Calculated properties

TM run on NiCu5Al2 (Fddd), Hg on the Al site (Hg_Al), 1/8 substitution finished: density of states within about 0.4 eV of the Fermi energy = 0.382 states/eV per atom
HSE06 run on BaAuZn2Ge (I4mm) finished: density of states within about 0.4 eV of the Fermi energy = 0.322 states/eV per atom